β-digallium triselenide, uniaxial strain ∥ [010]: -0.5% by r2SCAN meta-GGA => E_strain 0.128 meV atom⁻¹, uniaxial tensile stress (negative in compression) -0.257 GPa